First-principles data

With GGA-PBEsol, we obtain for Os3Pd4 (space group C2/m, No. 12) a calculated band-gap energy of 0.00 eV.